DFT results

| crystal | system | functional | Al-Br distance (bond that the reaction forms) [Å] | Al-Br Mayer bond order (bond that the reaction forms) |
|---|---|---|---|---|
| intermediate in the gas-phase ligand metathesis WBr5 + AlH(CH3)2 → WHBr4 + Al(CH3)2Br | doublet, with both the old and the new bonds, off the path | ωB97X-V | 2.40 | 0.71 |
| intermediate in the gas-phase ligand metathesis Sc(CH3)Br2 + Al(CH3)3 → Sc(CH3)2Br + Al(CH3)2Br | spin multiplicity 1, containing both the breaking and the forming bonds | ωB97X-D3(BJ) | 2.51 | 0.47 |
| intermediate in the gas-phase ligand metathesis WBr5 + AlCl3 → WBr4Cl + AlBrCl2 | 2S+1 = 2, both reacting bonds (old and new) present | ωB97X-D3(BJ) | 2.38 | 0.74 |